Calculated properties

At the DFT (r2SCAN) level, Ag<sub>2</sub>Ga<sub>3</sub>Al<sub>6</sub> in R-3m shows a bare plasma frequency ω<sub>pl</sub> of 7.95 eV, an rms band velocity at the Fermi level of 10.5 ×10⁵ m/s, a resistivity–mean free path product (ρλ) of 8.92 ×10⁻¹⁶ Ω m², a plasma frequency along the direction where it is lowest of 6.62 eV, a maximum plasma energy ħω_p of 8.54 eV and a ρλ along the most favorable axis of 7.78 ×10⁻¹⁶ Ω m².